DFT results

Boltzmann equation in r2SCAN gives Sr$_{2}$YSbO$_{6}$ (P2$_{1}$/c) a share of the lattice thermal conductivity that is tunnelling between modes at 300 K by the Boltzmann equation in r2SCAN of 11.66 %, a ratio of the best direction's lattice thermal conductivity to the worst's at 300 K by the Boltzmann equation in r2SCAN of 1.11, a lattice thermal conductivity in its worst direction at 300 K by the Boltzmann equation in r2SCAN of 3.23 W/(m K), a mean width of the phonons, as a share of their frequency, at 300 K by the Boltzmann equation in r2SCAN of 2.48 % and a mean lattice thermal conductivity in r2SCAN at 300 K of 3.36 W/(m K).